| compound | case | method | remark | E$_{seg}$ at the most stable site vs. the same site type in bulk NiSi (negative if bound) [eV] |
|---|---|---|---|---|
| S on the Si site at the (110) twin boundary in MnP-type NiSi | 1.47 solute atoms per nm² | DFT-PBEsol | not checked against measurements | -0.24 |